Calculated properties

Sr3NbFe2S9 [P-3m1] was studied in LDA, where its net moment equals 0.45 μB/atom. Within r²SCAN, MnHgCl2 [C2/m] is found to have a net moment of 0.00 μB/atom. Within PBEsol, Co4NiVS8 [R3m] is found to have a net moment of 0.07 μB/atom. Within SOGGA11, Fe2BiO [I41/amd] is found to have a net moment of 0.00 μB/atom. C4H12Br4FeAs [F-43m] (pressure: 3 GPa) was studied in r2SCAN+D3(BJ), where its net moment equals 0.23 μB/atom. Mn2FeAl3 [P4/mmm] ((001) plane strained biaxially by -2%) was studied in PBEsol, where its net moment equals 0.00 μB/atom. Fe3Sn2Ge [P6/mmm] (spins up-up-down) was studied in r2SCAN+SOC (remark: doubtful), where its net moment equals 0.31 μB/atom. Within PBEsol, Mg2MoInO6 [R3] ((0001) plane strained biaxially by -1%) is found to have a net moment of 0.10 μB/atom. Within PBEsol, BaFeO2H [P4/mmm] (120° spiral spin structure) is found to have a net moment of 0.00 μB/atom. Within rMS-RPBEl, FeCo7 [P4/mmm] is found to have a net moment of 1.88 μB/atom. NbV4Co [F-43m] was studied in rev-vdW-DF2, where its net moment equals 0.23 μB/atom. InMnGaCl6 [P312] was studied in TASK, where its net moment equals 0.56 μB/atom. Mn2PbAl [P4/mmm] was studied in HSE06 (remark: doubtful: the cells may differ in a second way, such as a distortion that only some of them made, so their differences needn't come from the stated change), where its net moment equals 1.95 μB/atom. CrSeS [P3m1] (lattice fixed to that of VSeS) was studied in SCAN, where its net moment equals 0.77 μB/atom. Within LDA, FeIr3Ni2 [Cmmm] (lattice fixed to that of FeCo3Ni2) is found to have a net moment of 0.33 μB/atom. Within LDA, WMo2VSe8 [P3m1] (remark: doubtful: the smearing may have much effect on the result) is found to have a net moment of 0.05 μB/atom. FeCoPd4Ni5 [Cm] ((001) plane strained biaxially by +3%) was studied in BEEF-vdW, where its net moment equals 0.84 μB/atom. Within HSE12, VAu5As [P4/mmm] (on the lattice of VPd5As) (remark: doubtful: the cell isn't fully relaxed) is found to have a net moment of 0.46 μB/atom. BaIrSiO6 [P312] was studied in optB88-vdW, where its net moment equals 0.13 μB/atom. Fe6PtPd [Fm-3m] was studied in PBEsol, where its net moment equals 2.07 μB/atom. UNiP2 [P4/nmm] ((001) plane strained biaxially by +0.5%) was studied in r²SCAN, where its net moment equals 0.35 μB/atom. Within PBEsol, Sc3FeS6 [R-3] (AFM, alternating (0001) planes) is found to have a net moment of 0.02 μB/atom. Within r²SCAN, Mn4Pt2Pd2CoNi3 [I4mm] is found to have a net moment of 1.68 μB/atom. Within r²SCAN, GdPd2Al3 [P6/mmm] is found to have a net moment of 1.20 μB/atom.